compound  symmetry  system  functional  result  measured
Ti<sub>2</sub>InC MAX phase  -  -  isotropic Eliashberg theory in PBEsol  isotropic Eliashberg T<sub>c</sub> 0.0 K  superconducting temperature = 3.1 K
NbSbS2  P-6m2  -  vdW-DF-cx  formation enthalpy -0.88 eV atom⁻¹  -
Hg<sub>4</sub>Nb<sub>3</sub>S<sub>6</sub>  P-62m  -  r²SCAN+rVV10  theoretical density 8.12 g/cc; signed distance to the hull of all other phases (positive above) -23 meV per atom; atomization energy per atom 4.10 eV atom⁻¹; total DOS at the Fermi energy 0.40 per eV per atom  -
LiScF<sub>4</sub>  I4<sub>1</sub>/a  temperature: 300  Boltzmann equation in PET-MAD (on a structure that the potential relaxed and DFT didn't)  directionally averaged lattice contribution to the thermal conductivity at 300 K (MLFF + BTE) 5.30 W/(m·K); lattice contribution to the thermal conductivity at 300 K, maximum over all directions (Boltzmann transport, machine-learnt potential) 5.40 W/(m·K); smallest principal value of the MLIP-based BTE lattice thermal conductivity tensor at 300 K 5.20 W/(m·K); κ<sub>ph</sub> anisotropy ratio (max/min, 300 K, MLFF + BTE) 1.03; mean phonon thermal conductivity κ<sub>ph</sub> at 300 K for isotopically pure material (Boltzmann transport, machine-learned force field) 5.40 W/(m·K); mean relative phonon linewidth at 300 K (BTE, machine-learning potential) 3.2 %  -